Calculated properties

- CrB₂(101̄2) slab [No. 194], Cr-terminated, with B beneath: r²SCAN work function Φ 4.53 eV; vs experiment: CrB2 (P6/mmm): work function = 3.18 eV
- CuCo₄GaS₈(110) slab [No. 216], CuCo₂GaS₄-terminated, with 2 S beneath: r²SCAN work function Φ 5.21 eV
- LaNiIn(112̄1) slab [No. 189], terminated by half a layer of NiIn, with La beneath: r²SCAN work function Φ 3.42 eV
- SrPd2Si2 [I4/mmm], (101) surface, ending in half a plane of Sr over Pd: r²SCAN work function Φ 2.43 eV
- cubic Laves phase YFe₂(111) slab, terminated by half a layer of Fe, with Y beneath: r²SCAN work function Φ 2.84 eV
- η-Mo₄Co₂C(110) slab, Co-terminated, with Mo₃Co₂C beneath: r²SCAN work function Φ 4.44 eV
- Sc2V3Si4 [P41212], (001) surface, ending in half a plane of V over Sc: r²SCAN work function Φ 3.72 eV
- ZrFe₄Si₂(100) slab [No. 58], Fe-terminated, with Fe and Si beneath: r²SCAN work function Φ 4.01 eV
- Ca₂LaAg₂Al₇(0001) slab [No. 166], Al-terminated, with Ca beneath: r²SCAN work function Φ 3.85 eV
- SrAgGa6 [P4/mmm], (001) surface, ending in Ga over 2 Ga: r²SCAN work function Φ 4.00 eV
- SrPtZn [Pnma], (001) surface, ending in Zn over Pt: r²SCAN work function Φ 3.58 eV
- Y₃PdPt₂In₃(112̄0) slab [No. 189], terminated by half a layer of In, with 2 Y beneath: r²SCAN work function Φ 3.08 eV
- Sc₂Rh₅P₂(100) slab [No. 123], Sc₂Rh₂-terminated, with Rh₃P₂ beneath: r²SCAN work function Φ 4.21 eV
- LaNi₂Sn₂(001) slab [No. 139], terminated by half a layer of La, with Sn beneath: r²SCAN work function Φ 2.70 eV
- ordered Ag₂Te₀.₅S₂.₅(101) slab [No. 87], terminated by half a layer of S, with Ag, S and Ag beneath: r²SCAN work function Φ 5.22 eV
- Th7Ir3 [P63mc], (10-10) surface, ending in Th over 2 Th: r²SCAN work function Φ 2.92 eV